First-principles data

r2SCAN on HSE06 geometries run on 4H-silicon carbide (space group P6_3mc, #186), pair made of a vanadium-on-silicon substitution and a chlorine-on-carbon substitution, 4H polytype, charge 0, spin 1, on the quasi-cubic site of C and the quasi-cubic site of Si, about Cs symmetry, nucleus: Cl with 2 Si at 2.23 to 2.24 Å and 1 V at 2.35 Å, part of the defect, 2.35 Å from the atom with the most spin finished: quadrupole coupling eQVzz/h of ³⁵Cl = 20.1 MHz, net spin on the atom (in its Voronoi cell) = 0.040 electrons